Computed values

With LDA, we obtain for Fe2PtPd2Ni3 (Pmm2) (lattice fixed to that of Fe2CoPd2Ni3) a total magnetic moment per atom of 1.11 μB/atom. With r2SCAN, we obtain for ZnO (P4/mmm) (remark: doubtful: the gap is so narrow that the bands may be crossed or inverted) a calculated Eg^dir of 2.703 eV. Experiment gives ZnO (wurtzite, P63mc) a band gap of 3.2 eV. With PBEsol, we obtain for RbTcO4 (I41/a) (at 3 GPa) a conduction-band effective mass of 2.17 m_0. Calculations on wurtzite MgSe (P6_3mc) with PBEsol yield a lattice parameter a of 4.219 angstrom, a lattice parameter c of 6.783 angstrom, a crystallographic density Dx of 3.280 g/cm^3, a mean nearest-neighbor separation of 2.569 angstrom, a distance from magnesium to the closest atom in its first coordination shell of 2.569 angstrom and a longest Mg–X distance (X = first-shell neighbor) of 2.576 angstrom. When it is measured, a = 4.145, c = 6.723 Å (hexagonal). When MgSe (rock salt, Fm-3m) is measured, the density is 4.21 g/cm³.